First-principles data

| Crystal | Space group | Method | Remark | Enthalpy of mixing ΔH$_{mix}$ from the C2/m end members Ag$_{3}$Cl$_{5}$ and Ag$_{3}$Br$_{5}$ [meV atom⁻¹] |
|---|---|---|---|---|
| Ag$_{3}$Br$_{2}$Cl$_{3}$ | Cm | TM | doubtful: it includes the strain energy of another functional's geometry | -1.304 |